Task: estimate the DFT-r2SCAN result for TlMnCl3(0 0 1) surface (space group Pnma) (21.7 Å film).
Answer: largest spin moment on one atom 4.534 μB

Q: What does r2SCAN+rVV10 give for the (010) surface of Ag2CrGaF8 (space group Cmmm) (7.6 Å film)?
A: The largest spin moment on one atom is 2.534 μB.

Q: What does DFT (LDA) give for FeSbTe(0 0 1) surface (space group P2_1/c) (5.9 Å film)?
A: The largest spin moment on one atom is 1.885 μB.

Task: estimate the HSE03 result for KMnCl3 (space group P4/mbm) (remark: not the ground state).
Answer: largest spin moment on one atom 4.599 μB
When KMnCl3 (α, Pnma) is measured, the ordered moment is 4.6 μB (for Mn).

Task: estimate the DFT-HSE06 result for Pt3Ni2Al(0 1 0) surface (space group Cmmm) (11.6 Å film) (remark: doubtful: the cells may be in different spin or electronic states, so their differences needn't come from the stated change).
Answer: largest spin moment on one atom 1.387 μB

Task: estimate the PBEsol+U result for CoB2O4 (space group C2/c) (remark: not the ground state).
Answer: largest spin moment on one atom 2.745 μB

Q: What does r2SCAN+D3(BJ) give for Cs2IrFCl5(1 0 0) surface (space group I4mm) (14.2 Å film)?
A: The largest spin moment on one atom is 0.573 μB.

Q: What does DFT-r2SCAN give for vanadium substituting for Ti in tetragonal PbTiO3 (12.5% V) (remark: doubtful: differences from other cells or methods may come from unequal k-meshes, smearings or other settings)?
A: The largest spin moment on one atom is 0.751 μB.

Task: estimate the DFT-PBEsol result for Mg5CuO6 (space group C2/m).
Answer: largest spin moment on one atom 0.604 μB

Q: What does r2SCAN+rVV10 give for a neutral Ba vacancy (V_Ba) in BaMnCO3F2 (space group P6_3/m) (48-atom cell) (remark: doubtful: the cell's symmetry or starting geometry may have kept it from a lower structure)?
A: The largest spin moment on one atom is 3.998 μB.

Task: estimate the HSE12 result for CsVSSe2 (space group P-1).
Answer: largest spin moment on one atom 1.218 μB

Task: estimate the DFT-PBEsol result for Si substituting for As (Si_As) in H6AsNO4 (space group I-42d) (1 in 4) (remark: doubtful: the cell's symmetry or starting geometry may have kept it from a lower structure).
Answer: largest spin moment on one atom 0.127 μB

Q: What does DFT-r2SCAN give for Co substituting for Fe in Zr3FeN (space group Cmcm) (1 in 6) (remark: doubtful)?
A: The largest spin moment on one atom is 1.858 μB.

Q: What does DFT-PBEsol give for GdBi (space group Fm-3m)?
A: The largest spin moment on one atom is 6.777 μB.

Q: What does HLE17 give for CaMnP2O7 (space group P-1)?
A: The largest spin moment on one atom is 4.689 μB.

Task: estimate the DFT-r2SCAN result for SbVO4 (space group I4_1md).
Answer: largest spin moment on one atom 1.620 μB

Task: estimate the DFT-HSE06 result for the (100) surface of GdAlO3 perovskite (space group Pnma) (8.0 Å film).
Answer: largest spin moment on one atom 6.934 μB

Task: estimate the DFT-r2SCAN result for Cr substituting for Si (Cr_Si) in Lu2Si2O7 (space group C2/m) (1 in 6) (remark: doubtful: two programs disagree under PBEsol).
Answer: largest spin moment on one atom 1.609 μB

Task: estimate the DFT-PBEsol result for Ag2Cr2SiS6(0 1 0) surface (space group C2/m) (15.4 Å film) (remark: not the ground state).
Answer: largest spin moment on one atom 2.695 μB

Task: estimate the r2SCAN+D3(BJ) result for Ba2OsHO6 (space group Cm) (remark: not the ground state).
Answer: largest spin moment on one atom 0.434 μB

Task: estimate the DD-RSH-CAM result for N substituting for S (N_S) in KGdS2 (space group R-3m) (12.5% N) (remark: doubtful).
Answer: largest spin moment on one atom 6.957 μB

Task: estimate the DFT-PBEsol result for NiTl2OsO6 (space group Fm-3m) (remark: not the ground state).
Answer: largest spin moment on one atom 1.619 μB

Task: estimate the DFT-HSE06 result for FeGeO3 clinopyroxene(1 1 0) surface (13.0 Å film).
Answer: largest spin moment on one atom 3.607 μB

Q: What does DFT-PBEsol give for Re substituting for As (Re_As) in Ag3AsS4 (space group Pmn2_1) (1 in 4) (remark: doubtful: two programs disagree under PBEsol)?
A: The largest spin moment on one atom is 0.722 μB.